MgIr₂In intermetallic (Fm3̄m, no. 225) was studied in DFT (PBEsol), where its electronic DOS in a window of about ±0.2 eV centered on the Fermi energy equals 0.292 states/eV per atom, its average electron speed at the Fermi level equals 8.823 10⁵ m/s, its intraband plasma frequency ω_p (isotropic average) equals 6.348 eV and its ρ_0λ averaged over transport directions equals 11.45 10⁻¹⁶ Ω m².
Within PET-OMAD-S (machine-learned potential), C1 P3 Zr4 (Pm3̄m, no. 221) is found to have a compression modulus of 143 GPa.
InGaZnO₄ (indium gallium zinc oxide) (R3m, no. 160) ((112̄0)-plane biaxial strain: -3%) was studied in B1WC, where its calculated E_gap equals 2.8 eV. In the lab, unstrained InGaZnO4 (phase not stated) shows a band gap of 3.4 eV.
Within r2SCAN meta-GGA, TiTaNbRh (F-43m) is found to have an enthalpy of formation of -0.4 eV/atom.
Within r2SCAN meta-GGA, As2 P10 Ru3 (P1, no. 1) is found to have a volume of 16 Å³/atom.
As3 Ga4 In1 P2 (R3m, no. 160) (3 GPa) was studied in DFT (PBEsol), where its calculated E_gap equals 0.8 eV.
Ti₆Nb₂PdPt₃ intermetallic (I4mm, no. 107) was studied in DFT (PBEsol), where its electronic DOS in a window of about ±0.4 eV centered on the Fermi energy equals 1.143 states/eV per atom and its highest Gamma-point phonon wavenumber of the calculated cell equals 283.1 cm⁻¹.
In2Al2NSb3 (R3m) was studied in HSE06 hybrid DFT, where its electronic DOS in a window of about ±0.2 eV centered on the Fermi energy equals 0.114 states/eV per atom.
Within AM05, La4RuIrAg2 (Pm) (remark: doubtful: it includes the strain energy of another functional's geometry) is found to have a formation energy referenced to the P21/m phases of La₂IrAg and La₂RuAg of -0.372 meV per atom.
Within DFT (PBEsol), Ba₃SrCa₄Sn₄ intermetallic (Pm, no. 6) (remark: doubtful: the gap is so narrow that the bands may be inverted) is found to have a CBM effective mass of 0.17 mₑ.
Within DFT-LDA, Ti₃ZnCo₂ intermetallic (P4/mmm, no. 123) is found to have a calculated E_gap of 0.0 eV.
Within HSE06 hybrid DFT, LaCo₂Ga₂ intermetallic (I4/mmm, no. 139) is found to have a softest optical mode frequency at q = 0 (negative if unstable) of 99.87 cm⁻¹.